First-principles data

We ran r2SCAN+rVV10 on a surface Ge atom (bonded to 4 Ge, and to Mo of the adsorbate; 1.8 Å below the adsorbate-free surface's top heavy atom) beside the adsorbed product of the step MoO2Cl2 → MoO2Cl* + Cl* on unpassivated germanium (100) in the p(2×2) tilted-dimer structure (coverage = 0.78/nm2) (remark: the product may have lower forms) and found that its Ge-Ge bond length (min) is 2.47 Å, its longest Ge–Ge bond is 2.54 Å and its interatomic distance of the Ge-Mo bond (substrate to adsorbate) is 2.82 Å.